Calculated properties

compound; space group; system; functional; remark; result
ZnAl2TeSe3; P1; -; r2SCAN meta-GGA; signs depend on the cell's orientation; "second-harmonic coefficient (d16) -0.59 pm/V; second-harmonic coefficient (d22) 0.39 pm/V; second-harmonic coefficient (d23) -0.29 pm/V; second-harmonic coefficient (d12) -0.24 pm/V"
Cu3Ni(OH)6Cl2; R-3m; -; r²SCAN+U; -; "nearest neighbours (O–H) 0.98 Å; nearest neighbours (Cu–O) 1.98 Å; nearest neighbours (H–Cl) 2.07 Å; nearest neighbours (Ni–O) 2.08 Å"
FeB4O7; P21/m; -; r²SCAN+U; -; "mean on site force constant (Fe) 172 N/m; mean on site force constant (B) 498 N/m; mean on site force constant (O) 421 N/m"
La4NS3Cl3; P63mc; -; r2SCAN meta-GGA; -; "mean on site force constant (La) 135 N/m; mean on site force constant (N) 160 N/m; mean on site force constant (S) 85 N/m; mean on site force constant (Cl) 54 N/m"
VO2 (vanadium dioxide); Pnma; -; r²SCAN+U; -; "rms displacement along one axis at 298 K (V) 0.076 Å; rms displacement along one axis at 298 K (O) 0.104 Å"
Ag2SiS3; Cmc21; -; r²SCAN + SOC; -; "undoped Seebeck coefficient (a, 900 K) -120 μV/K; undoped Seebeck coefficient (b, 900 K) -772 μV/K; undoped Seebeck coefficient (c, 900 K) -824 μV/K"
CaGaTaO5; C2/c; holes; HSE06 + SOC; -; "Seebeck coefficient at 900 K (doping 1e+18 per cm³) 812 μV/K; Seebeck coefficient at 900 K (doping 1e+19 per cm³) 613 μV/K; Seebeck coefficient at 900 K (doping 1e+20 per cm³) 415 μV/K; Seebeck coefficient at 900 K (doping 1e+21 per cm³) 218 μV/K"
BaLaGa3O7; Cmm2; -; r2SCAN meta-GGA; -; "mean on site force constant (Ba) 107 N/m; mean on site force constant (La) 168 N/m; mean on site force constant (Ga) 382 N/m; mean on site force constant (O) 212 N/m"